{"formula": "Hf2MoRe3", "sg": "Ama2", "xc": "DFT-r2SCAN", "net magnetic moment μ [μB per atom]": 0.00}